DFT results

At the harmonic transition-state theory on optB88-vdW//rev-vdW-DF2 level, the reaction Ir(Me-amd)(CO)2* → Ir(Me-amd)(CO)* + CO* on Ir(111) precovered with 15.5 Zn per nm² (1.61 nm² cell, Me-amd: N,N'-dimethylacetamidinate) (remark: the same calculation in rev-vdW-DF2 missed its lab check on clean surfaces' barriers; may be too fast, as any rise to the separated fragments isn't counted) shows a log10 kf(200 °C) in s⁻¹ of 1.7, a log10 kf(300 °C) in s⁻¹ of 3.7, a log10 kf(400 °C) in s⁻¹ of 5.2 and a log10 of the reaction probability per gas-surface collision at 300 °C of -3.9.
According to harmonic transition-state theory on RPBE//rev-vdW-DF2, N2H4* → 2 NH2* on acac-precovered Ru(10-15) (1.8 acac/nm²) (1.69 nm² cell, acac: acetylacetonate) has a log10 kf(200 °C) in s⁻¹ of 10.1, a log10 kf(300 °C) in s⁻¹ of 10.7, a log10 kf(400 °C) in s⁻¹ of 11.1 and a log10 of the reverse rate constant in s⁻¹ at 300 °C, per site at unit coverages of -6.0.
According to harmonic transition-state theory on RPBE//rev-vdW-DF2, the reaction Rh(acac)(cod)* + O* → Rh(cyclo[CH2CH2CHCHCH2CHCHCH])(acac)* + OH* on Rh(211) (acac: acetylacetonate, cod: 1,5-cyclooctadiene) (remark: the barrier may be far too high, as the path may not begin at the reactant's lowest pose) has a base-10 logarithm of the per-site forward rate constant in s⁻¹ at 200 °C and unit coverages of -4.7, a base-10 logarithm of the per-site forward rate constant in s⁻¹ at 300 °C and unit coverages of -1.6 and a base-10 logarithm of the per-site forward rate constant in s⁻¹ at 400 °C and unit coverages of 0.6.